First-principles data

When a defect pair of substitutional W on the In site and a Zn antisite on the Ga site in indium gallium zinc oxide (InGaZnO₄) in P2/m, No. 10 (cation-ordered structure, In site coordinated by 6 O, average distance 2.19 Å, total magnetic moment 0 μB for q = +2 and 1 μB for q = +1) is calculated with HISS (remark: such values missed their lab check), the relaxation energy in charge state +2, from the equilibrium geometry of charge state +1 is 1.21 eV, the S (q = +2, from the q = +1 geometry) is 57, the ħΩ (charge +2, +2/+1 configuration coordinate) is 18 meV, the relaxation energy in charge state +1, from the equilibrium geometry of charge state +2 is 1.34 eV, the S (q = +1, from the q = +2 geometry) is 65 and the ħΩ (charge +1, +2/+1 configuration coordinate) is 17 meV.
When the etch step (*O)3SiCl + HF(g) + H2O(g) → (*O)2SiClF + *OH + H2O(g) (HF breaking the Si-O back bond, with H2O as the proton's relay) on α-cristobalite SiO2(101) with 4.9 Cl per nm² (1.63 nm² cell) is calculated with r2SCAN+rVV10 (remark: charges from the smooth valence density), the Bader charge of the reacting Si atom at the transition state is 3.19 e and the Bader charge of the reacting F atom at the transition state is -0.84 e.